First-principles data

Formula & Case & Theory & Remark & Result \\
\hline
Al(CH$_3$CH(CH$_2$)CH$_3$)F* → AlF* + CH$_3$CH(CH$_2$)CH$_3$* on the Al-terminated Al$_3$Ta(110) surface & - & harmonic transition-state theory on rev-vdW-DF2 & this method missed its lab check on barriers; the saddle has no imaginary mode on a rigid slab & log10 k$_{fwd}$ (s⁻¹) at 200 °C 4.2; log10 k$_{fwd}$ (s⁻¹) at 300 °C 5.8; log10 k$_{fwd}$ (s⁻¹) at 400 °C 6.9; 300 °C reverse rate constant per site at unit coverages, log10(k/s⁻¹) 11.8 \\
gas-phase reaction SiF3(NEt2) → SiHF3 + EtN=CHMe & - & ωB97M(2)//PBE0-D3(BJ) & not checked against measurements & ΔrH(298 K) 146.5 kJ mol⁻¹ \\
pristine AlN(10-10) after adsorption of 4.3 HBr/nm² & surface area of 0.93 nm² per cell & HSE06//r2SCAN+rVV10 & - & highest occupied state of the slab's upper half relative to the vacuum level -7.84 eV; CBM of the slab's upper half vs. vacuum -2.92 eV \\
gas-phase fragmentation of the CoH$_2$F⁻ anion to CoHF⁻ and atomic hydrogen & - & ωB97M-V//ωB97X-D3(BJ) & not checked against measurements; a structure keeps a stray imaginary mode & ΔE$_{diss}$(0 K) 2.19 eV \\
gaseous MoCl2(PMe3)2⁻ & doublet, anion of: dichlorobis(trimethylphosphine)molybdenum & ωB97X-D3(BJ) & a ground state's spin is unsure & minimum Hirshfeld spin population on any Cl atom 0.04; highest Hirshfeld atomic spin density on any Cl atom 0.06; lowest Hirshfeld spin population on one trimethylphosphine ligand 0.02; highest Hirshfeld spin population on one trimethylphosphine ligand 0.08 \\
the reaction CF3C(O)2CHC(O)CF2O* → CF3C(O)2CHC(O)CFO* + F* on Cu(111) & - & harmonic transition-state theory on r2SCAN+rVV10//rev-vdW-DF2 & the same calculation in rev-vdW-DF2 missed its lab check on barriers; the saddle is mainly another motion than the bond's breaking & log10 k$_{fwd}$ (s⁻¹) at 200 °C 9.6; log10 k$_{fwd}$ (s⁻¹) at 300 °C 10.1; log10 k$_{fwd}$ (s⁻¹) at 400 °C 10.5; 300 °C reverse rate constant per site at unit coverages, log10(k/s⁻¹) 3.3 \\
amorphous SiO2 with 4.1 OH per nm² & surface O atom (bonded to H and Si, and to Al of the adsorbate; 0.5 Å below the adsorbate-free surface's top heavy atom) beside the adsorbed product of the step O-H* + O-AlMeCl* → (O)2AlCl* + CH4 (earlier: AlMe2Cl monomer binds at O-H and loses Me as CH4), coverage 0.69 per nm² & r2SCAN ΔSCF on r2SCAN+rVV10 geometries & its lab check passed, but had no case like this; one small patch, and a learned potential made the glass; the surface is metastable, as it has a lower form; the product may have lower forms & O 1s XPS peak position on a binding-energy scale zeroed at the adsorbate-free surface's vacuum level and calibrated with one measured line 540.41 eV; O 1s core-level shift with respect to the substrate line 2.21 eV; ΔBE_initial(O 1s) vs. substrate peak 1.82 eV; relaxation contribution to the O 1s chemical shift with respect to the substrate peak 0.39 eV \\
non-crystalline In–Ga–Zn oxide with [In]:[Ga]:[Zn] = 1:3:2 & Ga atom (neighbours O at 1.81, 1.83 and 1.84 Å; H at 1.68 Å; nearest metal Ga at 2.86 Å; 1.68 Å from the defect) at an O vacancy holding two H (charge +2; as one H on metal and a hydroxyl; the missing O was bonded to 2 Ga and 1 Zn; nearest metals Ga at 1.9 Å, Ga at 2.0 Å, Zn at 2.9 Å, Ga at 3.3 Å and Ga at 3.3 Å) & LAK ΔSCF on r2SCAN geometries & not checked against measurements; a learned potential made the glass; without the cell's charged background, about 0.2 eV higher per unit of positive charge & gallium 2p core-level binding energy minus its mean value in the film without defects 0.77 eV \\